First-principles data

Formula; Space group; System; Functional; Remark; Result
O2V(R); -; (001) surface plane, t_film = 4.3 Å; DFT-PBE; -; "D(E) averaged from about 0.2 eV below to about 0.2 eV above EF 0.363 states/eV per atom; degree of spin polarisation around EF 98.81 %; maximum local spin moment 0.631 Bohr magnetons"
TaS2; R-3m; sheet, 2 layers; DFT-PBE; -; D(E) averaged from about 0.2 eV below to about 0.2 eV above EF 0.474 states/eV per atom
Zr2Ag; I4/mmm; (001) surface, 11.9 Å film; DFT-PBE; -; D(E) averaged from about 0.2 eV below to about 0.2 eV above EF 1.289 states/eV per atom
NbSiC2; P63mc; (10-10) surface, 13.7 Å film; DFT-PBEsol; -; D(E) averaged from about 0.2 eV below to about 0.2 eV above EF 0.401 states/eV per atom
NdAu2Si2; I4/mmm; (100) surface, 4.3 Å film; DFT-PBEsol; not the ground state; "D(E) averaged from about 0.2 eV below to about 0.2 eV above EF 1.282 states/eV per atom; degree of spin polarisation around EF 67.33 %; maximum local spin moment 3.167 Bohr magnetons"
CdO; -; thin (110)-oriented layer, ~8 Å thick; r²SCAN+D3(BJ); doubtful; D(E) averaged from about 0.2 eV below to about 0.2 eV above EF 0.107 states/eV per atom
HgSbTe2; No. 187; (11-20) surface plane, t_film = 5.2 Å; DFT-PBE; doubtful; D(E) averaged from about 0.2 eV below to about 0.2 eV above EF 0.470 states/eV per atom
AlCo2Nb; No. 123; (110) surface plane, t_film = 4.0 Å; DFT-PBEsol; -; D(E) averaged from about 0.2 eV below to about 0.2 eV above EF 1.018 states/eV per atom
HfIrSi2; No. 31; -; DFT-PBE; -; D(E) averaged from about 0.2 eV below to about 0.2 eV above EF 0.402 states/eV per atom
FeSe; P4/nmm; sheet, 2 layers; revPBE; doubtful; D(E) averaged from about 0.2 eV below to about 0.2 eV above EF 0.731 states/eV per atom
N3Ti2Zr; No. 139; (110) surface plane, t_film = 8.8 Å; DFT-PBE; -; D(E) averaged from about 0.2 eV below to about 0.2 eV above EF 0.519 states/eV per atom
delafossite PdCoO2; R-3m; (10-10) surface, 6.6 Å film; PW91; -; D(E) averaged from about 0.2 eV below to about 0.2 eV above EF 0.689 states/eV per atom
Fe3Mn2; No. 69; -; DFT-PBEsol; -; "D(E) averaged from about 0.2 eV below to about 0.2 eV above EF 1.280 states/eV per atom; degree of spin polarisation around EF 49.90 %; maximum local spin moment 2.081 Bohr magnetons"
Li5Sn2; No. 166; (0001) surface plane, t_film = 13.2 Å; DFT-PBEsol; -; D(E) averaged from about 0.2 eV below to about 0.2 eV above EF 0.492 states/eV per atom
silver subfluoride (Ag2F); -; (11-20) surface plane, t_film = 4.4 Å; DFT-PBE; -; D(E) averaged from about 0.2 eV below to about 0.2 eV above EF 0.230 states/eV per atom
Ga3AsSb2; P3m1; (11-20) surface, 6.3 Å film; DFT-PBEsol; doubtful; D(E) averaged from about 0.2 eV below to about 0.2 eV above EF 0.067 states/eV per atom